DFT results

Task: estimate the GW (G0W0@r2SCAN) result for tetragonal (AsCl$_{4}$)(BCl$_{4}$) (P$\bar{4}$2m) (start: r²SCAN).
Answer: computed band gap E$_{g}$ 3.87 eV

Q: What does vdW-DF-cx give for trigonal Ca$_{2}$PaN$_{2}$ (P$\bar{3}$m1)?
A: The volume is 19.2 Å³/atom.

Q: What does r2SCAN give for NiGa (P6/mmm)?
A: The E$_{form}$ is -0.40 eV atom⁻¹.
Experiment gives NiGa (B2, Pm-3m) a formation enthalpy of -91 kJ/mol.

Q: What does r2SCAN give for orthorhombic Ta$_{2}$VO$_{4}$ (Pnnm)?
A: The compression modulus is 191 GPa.

Task: estimate the r2SCAN result for tetragonal ZrZn$_{2}$Al (P4/mmm).
Answer: D$_{calc}$ 6.26 g/cm^3, signed distance to the hull of all other phases (positive above) -1 meV per atom, cohesive energy per atom 3.49 eV atom⁻¹ and electronic DOS g(E$_{F}$) 0.30 per eV per atom

Q: What does r2SCAN give for monoclinic Cs$_{2}$NaLaP$_{2}$ (P2$_{1}$/m)?
A: The volume is 35.9 Å³/atom.

Task: estimate the PBE result for tetragonal CuInTe$_{2}$ (copper indium telluride) (I$\bar{4}$2d).
Answer: net spin moment 0.00 μ_B/atom

Task: estimate the r2SCAN+rVV10 result for orthorhombic CsNa$_{2}$Sb (Pmmn).
Answer: D$_{calc}$ 3.28 g/cm^3, signed distance to the hull of all other phases (positive above) 5 meV per atom and cohesive energy per atom 2.02 eV atom⁻¹

Q: What does r2SCAN give for NaCu6O8 (Fm-3m)?
A: The E$_{form}$ is -0.75 eV atom⁻¹.

Task: estimate the r2SCAN+rVV10 result for orthorhombic CsAuUTe$_{3}$ (Cmcm).
Answer: E$_{form}$ -0.96 eV atom⁻¹

Q: What does PBE give for orthorhombic Dy$_{2}$YO$_{4}$I (Cmcm) (remark: 4f moments left out)?
A: The net spin moment is 0.00 μ_B/atom.

Task: estimate the r2SCAN+U result for tetragonal MnFe$_{2}$O$_{2}$F$_{4}$ (P$\bar{4}$2$_{1}$m).
Answer: D$_{calc}$ 4.38 g/cm^3